Computed values

a-SiO2 (4.1 OH/nm²), band of the skeletal bend at CH bonded to two C and Ru (mixed with the bend of CH bonded to two C and Ru; skeletal bend at Ru bonded to five C and two O; one mode per cell) at the reacting site before the step O-H* + O-Ru(EtCp)* → (O)2Ru* + EtCpH (earlier: Ru(EtCp)(dmpd) binds at O-H and loses dmpd as Hdmpd; dmpd = 2,4-dimethylpentadienyl), cell covering 1.5 square nanometres
functional: r²SCAN+rVV10
remark: not checked against measurements; one small patch, and a learned potential made the glass
integrated IR absorption intensity per cell, polarised along the surface normal: 0.0 km/mol

zinc-blende GaAs (F-43m), Au on Ga's site, charge +1, spin 3/2, about C3v symmetry, nucleus: Ga with 4 As at 2.45 to 2.46 Å, 4.03 Å from the atom with the most spin, mean of 6 alike
functional: PBEsol on HSE06 geometries
remark: the ground state is unsure; not a gapped ground state in this method; the isotropic part lacks core polarization
⁶⁹Ga isotropic hyperfine coupling: -2.87 MHz
anisotropic part (A∥ − a_iso)/2 of the ⁶⁹Ga hyperfine interaction: 1.57 MHz

H2 adsorbed on the MeCp-precovered Ru(0001) surface (2.5 MeCp/nm²), 1.59 nm² of surface per periodic cell
functional: rev-vdW-DF2
remark: an adsorbed state may be short-lived
nearest surface Ru distance from adsorbate H: 1.70 Å
H-H bond length of the adsorbed species: 0.98 Å

MgF2 (bulk) (P42/mnm), etch reaction MgF2(s) + 2 H(Me2amd)(g) → Mg(Me2amd)2(g) + 2 HF(g) (Me2amd = N,N'-dimethylacetamidinate)
functional: rev-vdW-DF2//r²SCAN+rVV10
remark: only r2SCAN+rVV10 has a lab check's verdict
overall reaction energy per removed atom: 4.10 eV